Calculated properties

defect chalcopyrite zinc selenogallate (1 0 0) was studied in HSE06, with the vacuum from r²SCAN+rVV10, where its ionisation energy by HSE06 equals 6.96 eV and its electron affinity by HSE06 equals 4.38 eV.
The (10-14) surface of Be2Al2SnO7 in R32 was studied in HSE06, with the vacuum from r²SCAN+rVV10, where its ionisation energy by HSE06 equals 9.38 eV and its electron affinity by HSE06 equals 4.79 eV.
Within HSE06, with the vacuum from r²SCAN+rVV10, Zn$_{3}$PbLi$_{2}$Cl$_{12}$ (0001) in P$\bar{3}$1m is found to have an ionisation energy by HSE06 of 8.89 eV and an electron affinity by HSE06 of 6.14 eV.
aluminum chloride oxide (0 0 1) in Pmmn was studied in HSE06, with the vacuum from r²SCAN+rVV10, where its ionisation energy by HSE06 equals 8.82 eV and its electron affinity by HSE06 at the most stable face equals 1.23 eV.
Within HSE06, with the vacuum from r²SCAN+rVV10, the (100) surface of CrUO5(SO4) in P-1 is found to have an ionisation energy by HSE06 of 9.92 eV and an electron affinity by HSE06 at the most stable face of 6.04 eV.
magnesium indium selenide (1 0 0) in I$\bar{4}$ was studied in HSE06, with the vacuum from r²SCAN, where its ionisation energy by HSE06 equals 7.26 eV and its electron affinity by HSE06 equals 4.95 eV.
Within HSE06, with the vacuum from r²SCAN+rVV10, CaSnB$_{2}$O$_{6}$ (10$\bar{1}$4) in R$\bar{3}$ is found to have an ionisation energy by HSE06 of 8.28 eV and an electron affinity by HSE06 of 2.32 eV.
Within HSE06, with the vacuum from r²SCAN+rVV10, CuTlO (0 1 0) in C2/m is found to have an ionisation energy by HSE06 of 3.67 eV and an electron affinity by HSE06 at the most stable face of 2.95 eV.
Within HSE06, with the vacuum from r²SCAN, thorium(IV) oxide (1 1 0) in Fm$\bar{3}$m is found to have an ionisation energy by HSE06 of 5.66 eV and an electron affinity by HSE06 of -0.47 eV.
InTeO$_{3}$Br (1 0 0) in P2$_{1}$/c was studied in HSE06, with the vacuum from r²SCAN+rVV10, where its ionisation energy by HSE06 equals 7.52 eV and its electron affinity by HSE06 at the most stable face equals 3.26 eV.
ZnBa$_{3}$ON$_{2}$ (1 1 0) in P4/mmm was studied in HSE06, with the vacuum from r²SCAN+rVV10, where its ionisation energy by HSE06 equals 3.04 eV and its electron affinity by HSE06 equals 1.79 eV.
Zn$_{2}$CuTeI$_{3}$ (1 1 1) in Pmm2 was studied in HSE06, with the vacuum from r²SCAN+rVV10, where its ionisation energy by HSE06 equals 5.62 eV and its electron affinity by HSE06 equals 3.75 eV.
PdLi$_{2}$Cl$_{6}$ (1 0 0) in C2 was studied in HSE06, with the vacuum from r²SCAN+rVV10, where its ionisation energy by HSE06 equals 8.69 eV and its electron affinity by HSE06 equals 6.23 eV.
Within HSE06, with the vacuum from r²SCAN+rVV10, SnHfO$_{4}$ (0 1 0) in Pmn2$_{1}$ is found to have an ionisation energy by HSE06 of 9.25 eV and an electron affinity by HSE06 of 5.07 eV.
BiTlCl$_{6}$ (0 1 0) in C2/m was studied in HSE06, as a correction to r²SCAN+rVV10, where its ionisation energy by HSE06 equals 8.14 eV and its electron affinity by HSE06 equals 5.87 eV.
The (10-14) surface of CaPb(BO3)2 in R-3 was studied in HSE06, with the vacuum from r²SCAN+rVV10, where its ionisation energy by HSE06 equals 8.04 eV and its electron affinity by HSE06 at the most stable face equals 4.08 eV.